PET-OMAD-S (machine-learned potential) run on Sc7InN8 (No. 123) finished: energy of formation = -1.80 eV per atom
hybrid DFT (HSE06) run on Ni2Zn2Ge (No. 164) finished: energy of formation = -0.25 eV per atom
DFT (LDA) run on RuCu2Al (F-43m) finished: energy of formation = -0.14 eV per atom
DFT (PBEsol) run on KNa4F5 (No. 166) finished: energy of formation = -2.69 eV per atom
DFT (r2SCAN) run on K2ZnSnSeTe3 (No. 8) finished: energy of formation = -0.75 eV per atom
vdW-DF2 run on HfTiSe4 (No. 10) finished: energy of formation = -1.22 eV per atom
r2SCAN+D3(BJ)-ATM+SOC run on BaSe3 (P4/mbm) (remark: doubtful: it includes the strain energy of another functional's geometry) finished: energy of formation = -1.17 eV per atom
DFT (r2SCAN) run on PdHgF6 (No. 148) finished: energy of formation = -1.54 eV per atom
r2SCAN+D3(BJ)-ATM+SOC run on Mo2GeSi3 (No. 129) finished: energy of formation = -0.40 eV per atom
MS-B86bl run on Zr2TiC3 (No. 71) finished: energy of formation = -0.86 eV per atom
WC run on Ga2B4As3N3 (No. 156) (remark: doubtful: it includes the strain energy of another functional's geometry) finished: energy of formation = -0.33 eV per atom
SevenNet-0 (machine-learned potential) run on Mo2CGe (No. 160) finished: energy of formation = -0.23 eV per atom
r2SCAN+SOC run on AlZr3 (No. 194) finished: energy of formation = -0.31 eV per atom
GAM run on Mg4MoTeO10 (Amm2) finished: energy of formation = -1.78 eV per atom
AM05 run on BeCd3S2Se2 (R3m) (remark: doubtful: it includes the strain energy of another functional's geometry) finished: energy of formation = -0.37 eV per atom
LAK run on IrCuAl2 (No. 186) finished: energy of formation = -0.59 eV per atom
PBEsol+SOC run on Au2SbCuIn2 (P-4m2) (remark: doubtful: it includes the strain energy of another functional's geometry) finished: energy of formation = -0.03 eV per atom
DFT (r2SCAN) run on SrGaAlS4 (No. 125) finished: energy of formation = -1.54 eV per atom
DFT (r2SCAN) run on Ag2ZnGeS2Se2 (No. 42) finished: energy of formation = -0.42 eV per atom
DFT (PBEsol) run on Ba2ScAsS5O (No. 107) finished: energy of formation = -1.48 eV per atom
MS2 run on Sn3Si2 (No. 141) (remark: doubtful: it includes the strain energy of another functional's geometry) finished: energy of formation = 0.18 eV per atom
DFT (r2SCAN) run on NiB (No. 62) finished: energy of formation = -0.24 eV per atom [experiment: NiB (orthorhombic, Cmcm): formation enthalpy -46.4 kJ/mol (298 K)]
hybrid DFT (HSE06) run on Ta2Nb2CN (No. 164) finished: energy of formation = -0.86 eV per atom
DFT (PBEsol) run on HfZrNiS4 (Cm) finished: energy of formation = -1.44 eV per atom
RPA@r2SCAN run on NaLiS (No. 216) finished: energy of formation = -1.41 eV per atom
DFT (r2SCAN) run on PtPdAl2 (Fm-3m) finished: energy of formation = -0.98 eV per atom
BEEF-vdW run on SrPtPdZn (No. 160) finished: energy of formation = -0.66 eV per atom
DFT (r2SCAN) run on Mg2RuIn (No. 44) finished: energy of formation = -0.12 eV per atom
DFT (LDA) run on XeBr2 (No. 139) finished: energy of formation = -0.19 eV per atom
DFT (r2SCAN) run on RaGa2H6 (No. 160) finished: energy of formation = -0.15 eV per atom
r2SCAN+D3(BJ)-ATM run on SrInO6I (No. 149) finished: energy of formation = -1.60 eV per atom
DFT (PBEsol) run on CdAsS2Br (No. 12) finished: energy of formation = -0.48 eV per atom